Simulation summary

Compound & Symmetry & Theory & Result \\
\hline
Ag$_{3}$NbSe$_{4}$ & P-43m, cubic & r2SCAN+rVV10 & magnetization M 0.00 μB/atom \\
Sr$_{4}$FeRuO$_{8}$ & Cmmm, orthorhombic & r2SCAN+U & magnetization M 0.00 μB/atom \\
SnPd2Pa & Fm-3m & DFT (r2SCAN) & mass density 11.69 g cm⁻³; energy relative to competing phases 33 meV/atom; cohesive energy (E$_{coh}$) 5.08 eV/atom; density of states at the Fermi level 0.47 per eV per atom \\
BaZnAsH & P4/nmm, tetragonal & DFT (r2SCAN) & ΔH$_{f}$ -0.79 eV/atom \\
Zn$_{3}$Se$_{3}$·8H$_{2}$O & Imm2, orthorhombic & r2SCAN+rVV10 & calculated E$_{gap}$ 2.47 eV \\
Na$_{2}$GaBO$_{4}$ & I-4, tetragonal & DFT (r2SCAN) & ΔH$_{f}$ -2.20 eV/atom \\
KFe$_{2}$Te$_{3}$ & P2$_{1}$/m, monoclinic & DFT (r2SCAN) & volume per atom 31.9 A^3/atom \\
Cs$_{2}$MgI$_{2}$Br$_{2}$ & I4/mmm, tetragonal & the RPA on the volume (on PBEsol's orbitals) & volume in the random-phase approximation 39.12 A^3/atom \\